First-principles data

compound  symmetry  functional  dip position in the reflection spectrum [nm]  reflectance at the local minimum of the reflection spectrum [%]
CsCl-type VFe  -  r2SCAN  580  45
tetragonal LaIrPO  No. 129  r2SCAN  620  29
orthorhombic V₄Mo₃Ru  No. 47  r2SCAN  460  57
Sc4AsSe3  Cmmm  r2SCAN  570  13
orthorhombic Au₄Zn₃In  No. 51  r2SCAN  600  75
tetragonal BaMn₂Sn₂  No. 139  r2SCAN  490  44
rhombohedral Y₃Zr₃TaN₈  No. 166  r2SCAN  650  5
tetragonal Sr₂Cu₃ZnAs₄  No. 115  r2SCAN  660  33
tetragonal Ba₂Pt₃CuGa₄  No. 115  r2SCAN  420  41
ScMg2Pd5  I4/mmm  r2SCAN  670  50
tetragonal YHfRu₂  No. 123  r2SCAN  430  40
orthorhombic NbRuPt  No. 63  r2SCAN  460  58
tetragonal Mg₃Ag₁₂Al  No. 123  r2SCAN  470  52
orthorhombic titanium tritelluride  No. 63  r2SCAN+rVV10  640  43
Hf2RuB2  P4/mbm  r2SCAN  460  48
BaSr3Pd  Pm-3m  r2SCAN  410  39